DFT results

BRbSe3 (space group P2_1/c), self-trapped hole by r2SCAN+rVV10 (remark: no self-trapped carrier was found) => trapping energy 0.00 eV
HfRh (space group Pm-3m), dilute Al solute by r²SCAN (remark: it replaces Hf; with a chemical potential of -0.45 eV for the replaced atom) => heat of solution from its element -0.84 eV
2H-MoS2 (space group P63/mmc), neutral Mo vacancy, Mo-rich by r2SCAN+rVV10 => formation energy 7.4 eV
Ag2SSnTe2 (space group Cmc2_1), self-trapped hole by r2SCAN+rVV10 (remark: no self-trapped carrier was found) => trapping energy 0.00 eV
BaIn2P2 (space group P6_3/mmc), (0001) surface, terminated by a half-occupied layer of Ba, with P beneath, from the bulk band edges by r2SCAN+rVV10 (remark: The ionisation energy lies outside the usual range, so it may be wrong) => electron affinity 0.6 eV
BaBi2O5 (space group Cmcm), (021) surface, ending in O over Ba by r²SCAN => work function 4.2 eV
AgCoS2 (space group R-3m), (10-14) surface, S-terminated, with AgCo beneath by r²SCAN => surface energy 1.1 J/m²
monoclinic O2Zr (space group P2_1/c), (Al_Zr + Sc_Zr) complex by r²SCAN => binding energy (positive if they attract) (Al_Zr(-1) + Sc_Zr(-1) → Al_Zr–Sc_Zr(-2)) -0.09 eV
Cu2In2S3Te (space group C2), F_S defect, site 4c at 0.25 0.73 0.73 by HSE => transition level above valence band (+1/0) 1.03 eV, transition level below conduction band (+1/0) 0.01 eV
γ''-NbNi3 (space group I4/mmm), (101) surface, ending in half a plane of Ni over Ni and Nb by r²SCAN => surface energy 2.9 J/m²
Cr4Sc2Si5 (space group Ibam), (010) surface, Si-terminated, with Cr beneath by r²SCAN => surface energy 1.9 J/m²
CuF4Sr (space group I4/mcm), (112) surface, F-terminated, with 2 F, F and Sr2Cu2 beneath by r²SCAN => moment within spheres of topmost atoms (Cu) 0.74 μB
β-Mo2N, dilute O_N defect by r²SCAN (remark: with a chemical potential of -1.09 eV for the replaced atom) => heat of solution from its element -1.88 eV
orthorhombic Sb2Se3, N_Se defect, site 4c at 0.24 0.25 0.23, in the growth that favours it most by r2SCAN+rVV10 with HSE06 band edges (remark: The perfect crystal gains by a distortion that a defect or a carrier set off in another calculation, so it is probably unstable at 0 K, and these numbers are for the undistorted form) => formation energy with Fermi level at valence band top (charge +1) 2.58 eV, formation energy with Fermi level at valence band top (charge -1) 3.47 eV
Al3GaN4 (space group Pm), N_Ga defect by r2SCAN with HSE06 band edges => transition level above valence band (-1/-2) 3.63 eV, transition level below conduction band (-1/-2) 1.30 eV, transition level above valence band (-2/-3) 4.03 eV, transition level below conduction band (-2/-3) 0.90 eV
SrCa2Se3 (space group P-3m1), Br on Se's site, site 1b at 0 0 0.5, in the growth that favours it most by r2SCAN+rVV10 with HSE06 band edges => formation energy with Fermi level at valence band top (charge +1) -2.69 eV, formation energy with Fermi level at valence band top (charge 0) 0.23 eV